Computed values

tetragonal bismuth chloride oxide, +4.5% uniaxial strain along [110] by revPBE+D3(BJ) -> strain energy 14.72 meV/atom, axial stress under uniaxial loading (tensile positive) 5.401 GPa